Calculated properties

Task: estimate the PBEsol result for CuGa3P2Te2 in P-4m2, No. 115 (remark: without LO-TO splitting).
Answer: maximum zone-center phonon frequency (no LO-TO splitting) 340 cm^-1

Task: estimate the PBEsol result for MnGe4SSe4 in R3m, No. 160 (remark: not the ground state).
Answer: highest spin magnetic moment among all atomic sites 4.234 Bohr magnetons

Q: What does PBEsol give for HfCrN in P4/nmm?
A: The electronic density of states near the Fermi level (within about 0.2 eV) is 0.529 states/eV per atom.

Q: What does HSE06 give for Ni4MnGe3 in Im-3m, No. 229 (remark: not the ground state; without LO-TO splitting)?
A: The maximum zone-center phonon frequency (no LO-TO splitting) is 264 cm^-1.

Q: What does PBEsol give for Ga3AlPAs3 in P3m1 (-1% biaxial strain in the (0001) plane)?
A: The energy relative to the unstrained structure is 2.411 meV atom⁻¹ and the average in-plane stress (tensile positive) is -1.781 GPa.

Task: estimate the LMBJ result for ordered LiMg0.5Zn0.5As in P-4m2, No. 115.
Answer: electron band mass 0.74 m0

Task: estimate the WC result for AlNi2Cu3 in P6/mmm, No. 191.
Answer: electronic density of states near the Fermi level (within about 0.2 eV) 0.476 states/eV per atom

Task: estimate the r2SCAN+rVV10 result for MnPt2 in Immm, No. 71 (remark: not the ground state).
Answer: E_form -0.5 eV/atom